Simulation summary

| Formula | Symmetry | Method | Average formation energy E$_{f}$ for a vacancy set [eV] |
|---|---|---|---|
| tetragonal CaTlBi$_{2}$ | P4/mmm | r2SCAN+rVV10 | 0.57 |
| rhombohedral Mg$_{2}$IrCu$_{3}$ | R$\bar{3}$m | DFT (r2SCAN) | 1.55 |
| Ta3Si4 | I4/mmm | DFT (r2SCAN) | 2.77 |
| intermetallic CeCu3Al2 | Cmmm | DFT (r2SCAN) | 1.57 |